Simulation summary

With HSE06-D3(BJ)//r2SCAN+rVV10, we obtain for the etch step (*O)Si(OH)3 + H2O(g) + H2O(g) → *OH + H2O(g) + Si(OH)4(g) (H2O breaking the last Si-O back bond, with a second H2O as the proton's relay; once the site has reacted with 2 H2O) on amorphous SiO2 with 1.4 × 10¹⁴ free OH groups/cm² (scission of the 1.64 Å bond at the Si with starting Si-O bonds of 1.62, 1.62, 1.63 and 1.64 Å, in-plane cell area 1.45 nm²) (remark: one patch of a glass that a learned potential made; one site of one small amorphous model; the surface is metastable, as it has a lower form) a bottom of the slab's unoccupied states relative to vacuum at the end of the step, with any evolved gas removed of -1.60 eV.

Calculations on the etch step (*Ge)2(*GeH)Ge(OH) + H2O(g) + H2O(g) → (*Ge)(*GeH)Ge(OH)2 + *GeH + H2O(g) (H2O breaking the Ge-Ge back bond, with a second H2O as the proton's relay) on Ge(100)-(2×1), with one OH and one H on each dimer, and every OH on the same side of the row (at the Ge that starts bonded to O at 1.80, Ge at 2.44, Ge at 2.45 and Ge at 2.52 Å, whose 2.45 Å bond breaks, 1.28 nm² cell) with r2SCAN+rVV10 (remark: its k-points omit Γ, so the gap may be too wide) yield a bottom of the slab's unoccupied states relative to vacuum at the end of the step, with any evolved gas removed of -3.71 eV.